[HSE06] Cu₂HgSnS₂Se₂ in P1, #1, P = 2 GPa: theoretical band gap = 0.5 eV
[rev-vdW-DF2] Pb2HgS2I2 in C2/m: volume per atom = 32 Å³/atom
[rev-vdW-DF2] ordered VNbS₂.₅Se₁.₅ in Pm, #6, ISPIN = 1: cell length a = 5.742 Å, lattice parameter b = 3.312 Å, lattice constant c = 11.96 Å, density = 4.998 g/cm^3, mean distance to the closest neighbouring atom = 2.419 Å
[HSE06] Lu₂C in R3̄m, #166: single-crystal elastic constant C13 = 22.37 GPa, single-crystal elastic constant C33 = 142.9 GPa, single-crystal elastic constant C44 = 28.86 GPa, polycrystalline Poisson's ratio ν (Hill average) = 0.236, isotropic aggregate V_P = 3.909 km s⁻¹, polycrystalline transverse sound velocity = 2.298 km s⁻¹
[PBEsol] MnFeNi₆ in P4/mmm, #123, applied [110]–[001] shear of +3.6%: D(E) averaged from about 0.4 eV below to about 0.4 eV above E_F = 0.931 states/eV per atom, degree of spin polarisation around E_F = -16.05 %, max. atomic spin moment m_s = 3.177 Bohr magnetons, strain energy per atom = 6.565 meV/atom, shearing stress (τ) = 5.393 GPa
[r2SCAN] Cd2WMoN4 in P-6m2: volume per atom = 11 Å³/atom
[HSE06] H2Ca2O3 in P-3m1, +1.6% uniaxial strain along [11-20]: theoretical minimum direct band gap = 5.567 eV, median of the energy distribution of optical transitions = 11.66 eV
[SevenNet-l3i5 (machine-learned potential)] Cs4TaNb3N8 in P-4: formation enthalpy = -0.8 eV atom⁻¹
[MS-PBEl] Sc₂FeAl₄Si₂ in I4/mmm, #139: formation enthalpy = -0.5 eV atom⁻¹
[PBEsol] Au₆CuAl₂ in C2/m, #12, under biaxial strain of +2.4% in the (001) plane: volume per atom = 16 Å³/atom
[revTPSS] CrRh₄ in I4/m, #87: D(E) averaged from about 0.2 eV below to about 0.2 eV above E_F = 1.022 states/eV per atom, degree of spin polarisation around E_F = 23.36 %, max. atomic spin moment m_s = 2.263 Bohr magnetons
[PBEsol] HfCuGa in Pnma, #62, with the lattice vectors of HfCuSi: reflectance at 589 nm = 52.41 %, index of refraction n for 589 nm light = 2.752, absorption index k at 589 nm = 3.009, index of refraction n for 193 nm light = 2.028, absorption index k at 193 nm = 2.415
[PBEsol0] C₁₆H₁₁ClO in P1, #1: theoretical minimum direct band gap = 3.841 eV
[PET-OMat-S (machine-learned potential)] SrRuO3 in Imma, -1% biaxial strain in the (010) plane: strain energy per atom = 2.988 meV/atom, average in-plane stress (tensile positive) = -3.739 GPa
[BEEF-vdW] RuNi₂AgCu₄ in R3̄m, #166 (remark: doubtful: it includes the strain energy of another functional's geometry): formation enthalpy = 0.2 eV atom⁻¹
[PET-OMat-S (machine-learned potential)] Ni₂Cu₄Al in R3m, #160: compression modulus = 147 GPa
[PET-OMat-S (machine-learned potential)] CaPb₂Te₃ in Immm, #71, ε = +1% along [010], all other strain components zero: strain energy per atom = 0.985 meV/atom, uniaxial stress (tension positive) = 0.886 GPa
[PBEsol] K2SrZn2Se3S in P-1 (remark: doubtful: it relaxed to a cell whose proportions differ from the given one's by over 8%): directional harmonic mean hole mass ⟨1/m_h*⟩⁻¹ = 0.791 mₑ, ΔE relative to the Cm configuration = -10.89 meV/atom
[rVV10] C₁₀H₁₀AuN₂Se₈ in P1̄, #2: G_Hill = 6.89 GPa, modulus of elasticity (Hill average) = 17.96 GPa, polycrystalline Poisson's ratio ν (Hill average) = 0.303
[r2SCAN] CsMg₂I₅ in C2, #5 (remark: doubtful): directional harmonic mean hole mass ⟨1/m_h*⟩⁻¹ = 2.676 mₑ
[PBEsol+D3] Sb2GaP2As in I4mm: D(E) averaged from about 0.2 eV below to about 0.2 eV above E_F = 0.262 states/eV per atom
[HSE06] TaMo₂Ni in R3̄m, #166 (remark: doubtful: it includes the strain energy of another functional's geometry): formation enthalpy = 0.4 eV atom⁻¹
[r2SCAN] CaPdS2O in Cmcm: volume per atom = 18 Å³/atom
[optB88-vdW] MnIrCoPb in F4̄3m, #216: D(E) averaged from about 0.2 eV below to about 0.2 eV above E_F = 0.322 states/eV per atom, average band velocity magnitude at E_F = 5.623 10⁵ m/s, degree of spin polarisation around E_F = 71.23 %, max. atomic spin moment m_s = 3.481 Bohr magnetons